First-principles data

* cubic Y2O3 (Ia-3), Ti on Y's site, on the Y site with 6 O neighbours at a mean 2.28 Å, net spin 1 μB at charge +2 and 0 μB at charge +1, in a metastable form at charge +1: r²SCAN (remark: one charge would lose its carrier to a band; such energies were too low in their lab check) Eem for electron capture at q = +2 (vertical, if radiative) 3.88 eV
* h-BN (P6_3/mmc), interstitial H (H_i), μ_tot(q = 0) = 1 μB, μ_tot(q = -1) = 0 μB: r²SCAN (remark: one charge is never the lowest (negative U); such energies were too low in their lab check) Eem for electron capture at q = 0 (vertical, if radiative) 1.77 eV, vertical defect-to-conduction-band transition energy, initial charge -1 3.48 eV, Eem^vert (h⁺ capture, initial q = -1) 1.30 eV, E_opt (vertical), hole photoionization to the valence band from charge 0 3.02 eV
* alpha-Al2O3, As substitutional on O (As_O), μ_tot(q = +4) = 1 μB, μ_tot(q = +3) = 0 μB: r²SCAN (remark: it has rearranged away from the named sites; an unsure charge correction; such energies were too low in their lab check) Eem for electron capture at q = +4 (vertical, if radiative) 3.31 eV, vertical defect-to-conduction-band transition energy, initial charge +3 6.43 eV, Eem^vert (h⁺ capture, initial q = +3) 0.72 eV, E_opt (vertical), hole photoionization to the valence band from charge +4 3.84 eV
* HfO4Zr (Pc), Al-H pair (Al_Zr–H_i), spin-polarized, total moment 1 μB at charge state -1 and 0 μB at charge state -2, not the lowest-energy structure but a metastable one at charge state -1: HSE06 (remark: one charge is never the lowest (negative U); the host also self-traps holes; such energies were too low in their lab check) Eem^vert (h⁺ capture, initial q = -2) 0.63 eV, E_opt (vertical), hole photoionization to the valence band from charge -1 4.92 eV
* cubic diamond (C), Be-H pair (Be_C–H_i), μ_tot(q = 0) = 1 μB, μ_tot(q = -1) = 0 μB: DD-r2SCAN (remark: such values missed their lab check) Eem for electron capture at q = 0 (vertical, if radiative) 4.30 eV, vertical defect-to-conduction-band transition energy, initial charge -1 4.95 eV, Eem^vert (h⁺ capture, initial q = -1) 0.64 eV, E_opt (vertical), hole photoionization to the valence band from charge 0 1.29 eV
* alpha-quartz O2Si (P3_221), vacancy-H pair (v_Si–H_i), spin-polarized, total moment 1 μB at charge state -2 and 0 μB at charge state -3, not the lowest-energy structure but a metastable one at charge state -2: HSE06 (remark: one charge is never the lowest (negative U); an unsure charge correction; such energies were too low in their lab check) Eem for electron capture at q = -2 (vertical, if radiative) 2.22 eV, vertical defect-to-conduction-band transition energy, initial charge -3 4.83 eV, Eem^vert (h⁺ capture, initial q = -3) 2.99 eV, E_opt (vertical), hole photoionization to the valence band from charge -2 5.61 eV
* wurtzite GaN (P6_3mc), F-S pair (F_N–S_N), μ_tot(q = +2) = 1 μB, μ_tot(q = +1) = 0 μB: HSE06 (remark: one charge is never the lowest (negative U); the pair isn't bound at some charges; such energies were too low in their lab check) Eem for electron capture at q = +2 (vertical, if radiative) 0.56 eV, vertical defect-to-conduction-band transition energy, initial charge +1 2.67 eV, Eem^vert (h⁺ capture, initial q = +1) 0.55 eV, E_opt (vertical), hole photoionization to the valence band from charge +2 2.65 eV
* diamond cubic Si (Fd-3m), Pt-Se pair (Pt_Si–Se_Si), μ_tot(q = +1) = 1 μB, μ_tot(q = 0) = 2 μB: HSE06 (remark: the spin is unsure; such energies were too low in their lab check) Eem for electron capture at q = +1 (vertical, if radiative) 0.31 eV, vertical defect-to-conduction-band transition energy, initial charge 0 0.56 eV, Eem^vert (h⁺ capture, initial q = 0) 0.58 eV, E_opt (vertical), hole photoionization to the valence band from charge +1 0.83 eV
* hafnon (HfO4Si), N substitutional on O (N_O), spin-polarized, total moment 2 μB at charge state +3 and 1 μB at charge state +2, not the lowest-energy structure but a metastable one at charge state +2: r²SCAN (remark: one charge is never the lowest (negative U); the same atoms are lower as another defect; the spin is unsure; such energies were too low in their lab check) Eem for electron capture at q = +3 (vertical, if radiative) 3.34 eV, E_opt (vertical), hole photoionization to the valence band from charge +3 2.65 eV
* GaInO4Zn (P2/m), Li-N pair (Li_Zn–N_O), cation-ordered structure, O site coordinated by 2 Ga + 2 Zn (mean distance 2.03 Å), total magnetic moment 1 μB for q = +1 and 0 μB for q = 0: DD-r2SCAN (remark: one charge is never the lowest (negative U); such values missed their lab check) Eem for electron capture at q = +1 (vertical, if radiative) 0.27 eV, vertical defect-to-conduction-band transition energy, initial charge 0 3.35 eV, Eem^vert (h⁺ capture, initial q = 0) 0.73 eV, E_opt (vertical), hole photoionization to the valence band from charge +1 3.81 eV
* monoclinic O2Zr, N substitutional on O (N_O), O site surrounded by 3 Zr atoms averaging 2.09 Å away, m_tot(q = +3) = 0 μB, m_tot(q = +2) = 1 μB, q = +3 not in its ground-state configuration: HISS (remark: one charge is never the lowest (negative U); a lower electronic state was found; such values missed their lab check) Eem for electron capture at q = +3 (vertical, if radiative) 3.54 eV
* 4H-CSi, Mg-vacancy pair (Mg_Si–v_Si), both on k sites of Si, spin moment 1 μB in charge state -1 and 2 μB in charge state -2, metastable in charge state -2: HSE06 (remark: the same atoms are lower as another defect; may be a broken-symmetry spin state; the spin is unsure; the pair isn't bound at some charges; such energies were too low in their lab check) Eem for electron capture at q = -1 (vertical, if radiative) 1.07 eV, vertical defect-to-conduction-band transition energy, initial charge -2 1.91 eV, Eem^vert (h⁺ capture, initial q = -2) 1.24 eV, E_opt (vertical), hole photoionization to the valence band from charge -1 2.07 eV